Ga-Zn-O in the amorphous phase (Ga:Zn at. ratio 1:1), O atom (bonded to 1 Ga and 2 Zn; 3.17 Å from the defect) at an O vacancy (charge 0; the missing O was bonded to 1 Ga and 2 Zn; nearest metals Ga at 1.4 Å, Zn at 1.6 Å, Zn at 2.2 Å, Ga at 3.1 Å and Ga at 3.5 Å) by LAK on r²SCAN geometries (remark: such values missed their lab check; a learned potential made the glass) => quadrupole coupling C_Q of ¹⁷O 4.10 MHz
C₆H₆ on W(110), periodic surface cell of 1.78 square nanometres by RPBE//rev-vdW-DF2 (remark: not checked against measurements) => mean adsorption energy per adsorbate (negative if bound) (0.6 per nm²) -1.03 eV, mean adsorption energy per adsorbate (negative if bound) (1.1 per nm²) -0.95 eV, mean adsorption energy per adsorbate (negative if bound) (1.7 per nm²) -0.91 eV, mean adsorption energy per adsorbate (negative if bound) (2.2 per nm²) -0.77 eV, mean adsorption energy per adsorbate (negative if bound) (2.8 per nm²) -0.09 eV
transition state of the gas-phase oxidative addition Ir(C2H4)Cp + CH3OH → IrH(C2H4)(CH3O)Cp, singlet reaction channel by ωB97X-D3(BJ) => O-H distance (breaking bond) 1.34 Å, O-H Mayer bond order (breaking bond) 0.36, Ir-O distance (forming bond) 2.12 Å, Ir-O Mayer bond order (forming bond) 0.43, Ir-H distance (forming bond) 1.64 Å, Ir-H Mayer bond order (forming bond) 0.57
single Sn adatom on clean Si(100)-p(2×2) with buckled dimers, without surface reaction by PBEsol (remark: the same calculation in r2SCAN+rVV10 missed its lab check; may include a change of the surface itself; the program warned about an electronic state) => binding energy against the free atom (positive if bound) 3.55 eV
the reaction TiF4* → TiF3* + F* on Si-terminated C54-TiSi2(111) precovered with 8.8 Si per nm², 1.36 nm² cell by harmonic transition-state theory on rev-vdW-DF2 (remark: this method missed its lab check on clean surfaces' barriers; DFT didn't follow the whole path; the saddle is mainly another motion than the bond's breaking) => log10 of the forward rate constant in s⁻¹ (200 °C) 5.6, log10 of the forward rate constant in s⁻¹ (300 °C) 6.6, log10 of the forward rate constant in s⁻¹ (400 °C) 7.4, log10 of the backward rate constant in s⁻¹ (300 °C, per site at unit coverages) 6.7, log10 of the reaction probability per collision from the gas (300 °C) -6.6
amorphous SiO2 with 1.4 free OH per nm², etch step (*O)3Si(OH) + HF(g) + HF(g) → (*O)2SiF(OH) + *OH + HF(g) (HF breaking the Si-O back bond, with a second HF as the proton's relay), at the Si that starts bonded to O at 1.62, O at 1.63, O at 1.65 and O at 1.66 Å, whose 1.66 Å bond breaks, 1.45 nm² cell by transition-state theory on rev-vdW-DF2//r²SCAN+rVV10 (remark: r2SCAN+rVV10 missed its lab check on barriers; a higher saddle may lie on the way; a lower adsorbed state, with the proton already passed, may exist; one patch of a glass that a learned potential made; one site of one small amorphous model; the surface is metastable, as it has a lower form) => log10 of the rate constant of crossing the barrier in s⁻¹ (from the adsorbed state, 25 °C) -1.7, log10 of the rate constant of crossing the barrier in s⁻¹ (from the adsorbed state, 250 °C) 4.5, log10 of the rate constant of crossing the barrier in s⁻¹ (from the adsorbed state, 600 °C) 7.8
O diffusion in bulk hcp Ru by PBEsol (remark: the same calculation in r2SCAN missed its lab check) => energy of the substitutional O above the most stable state of O there 0.32 eV, energy of the interstitial O above the most stable state of O there 0.00 eV
D024 ZrPd₃ by r2SCAN => lattice constant a 5.644 Å, lattice constant c 9.279 Å [expt.: a = 5.612, c = 9.235 Å (DO24)]
amorphous multicomponent oxide with In, Ga and Zn cations in a mole ratio of 5:1:6, O atom (bonded to 2 In and 1 Zn; 3.40 Å from the defect) at an O vacancy holding one H (charge +1; as H on metal; the missing O was bonded to 1 In, 1 Ga and 2 Zn; nearest metals Ga at 1.8 Å, Zn at 2.0 Å, In at 2.1 Å, Zn at 2.7 Å and Zn at 3.0 Å) by r2SCAN (remark: such values missed their lab check; a learned potential made the glass) => quadrupole coupling C_Q of ¹⁷O 5.05 MHz, field-gradient asymmetry η 0.69
bare, unpassivated (110) RuAl, O atom (in C8H10O2Ru; bonded to C, and to Ru of the surface; one of 2 alike) of reacted tricarbonyl(2,3-dimethylbutadiene)ruthenium (split into C8H10O2Ru (on Al and Ru) and CO (on Ru)), at a coverage of 1.00/nm² by RPBE ΔSCF on r²SCAN+rVV10 geometries (remark: its lab check passed, but had no case like this; other products may be lower) => core-level O 1s binding energy (from the Fermi level, calibrated to one measured line) 530.74 eV
In-Ga-O in the amorphous phase (In:Ga at. ratio 2:1), pristine, quenched model 1 by LAK ΔSCF on r²SCAN geometries (remark: such values missed their lab check; a learned potential made the glass) => change in the mean binding-energy difference O 1s less In 3d (relative to crystalline In2O3) 0.06 eV, change in the mean binding-energy difference O 1s less Ga 2p (relative to crystalline β-Ga2O3) -0.34 eV
substitutional Ni (Ru site, 2.2 Å deep) in Ru/Si-terminated RuSi(110) (CsCl prototype) by rev-vdW-DF2 => height of Ni above the clean surface's top atoms -2.25 Å, displacement of Ni from the lattice site 0.04 Å, distance from Ni to the nearest Si 2.46 Å, distance from Ni to the nearest Ru 2.82 Å, Bader charge of Ni -0.18 e, largest displacement of a host atom 0.12 Å
gaseous Ti(NH2)(NMe2), name: amido(dimethylamido)titanium by ωB97M-V without VV10//ωB97X-D3(BJ) (remark: not checked against measurements; a structure keeps a stray imaginary mode) => mean static electronic polarizability 15.9 Å³
H interstitial near the interfaces of Hf₀.₅Zr₀.₅O₂ on SiO₂ on Si(001), 2.0 Å into the amorphous Hf0.5Zr0.5O2 from interface 3, the second interface of SiO2 with Hf0.5Zr0.5O2, bonded to 1 O at charge +1, bonded to 1 Hf + 1 Zr at charge -1, Fermi level at the VBM of Si, against H2 molecules by r2SCAN (remark: one site in one model; its depth differs with its charge; not checked against measurements) => formation energy (charge -1) 0.49 eV
the gas-phase dissociative electron attachment e⁻ + CrOF → CrO⁻ + F by B2GP-PLYP-D3(BJ)//ωB97X-D3(BJ) (remark: not checked against measurements; spin-contaminated; a ground state's spin is unsure) => thermochemical threshold energy at 0 K 4.25 eV
gas-phase reaction Zr(NCO)4 → Zr(NCO)3 + NCO by ωB97M-V//PBE0-D3(BJ) (remark: not checked against measurements) => bond dissociation enthalpy at 298 K 493.7 kJ/mol, Gibbs energy of reaction at 298 K and 1 bar 440 kJ/mol, Gibbs energy of reaction at 500 K and 1 bar 402 kJ/mol, Gibbs energy of reaction at 700 K and 1 bar 364 kJ/mol